DFT results

TlCuHfS3 [Cmcm, no. 63], tantalum on the hafnium site (Ta_Hf), site fraction 1/6 by GGA-PBEsol -> substitutional energy 2.28 eV
MoRuIr6Co4 [P-1, no. 2] by GGA-PBEsol -> energy relative to the composition-weighted average of RuIr3Co2 and MoIr3Co2 in their C2/m forms -15.03 meV atom⁻¹, ν (Hill average) 0.253, longitudinal wave speed c_L in a polycrystal 5.757 km/s, isotropic aggregate V_S 3.312 km/s, θ_D^el 466.5 K
CdCa4O5 [C2/m] by PBEsol+D3 (remark: doubtful: it includes the strain energy of another functional's geometry) -> E_form -2.85 eV per atom
Hf4Pd [I4/mmm, no. 139] by BLYP (remark: doubtful: it includes the strain energy of another functional's geometry) -> E_form -0.27 eV per atom
SrCaPt8B2 [P-31m], neutral Pt vacancy (6-fold site), 36-atom cell by HSE -> N(E) within ~0.4 eV of E_F 0.370 states/eV per atom
BeZnS2 [Pmn2_1, no. 31] by HSE -> computed energy gap 3.87 eV
Ti2VO6 [Pnnm], (100) surface, 4.7 Å film by GGA-PBEsol -> electron work function 5.10 eV
Nb4Mo3Cr [P4/mmm], (110) surface, 9.0 Å film by GGA-PBEsol -> mean nearest-neighbour distance 2.644 Å, film thickness t from the outermost nuclear positions 6.663 Å, minimum interatomic distance 2.507 Å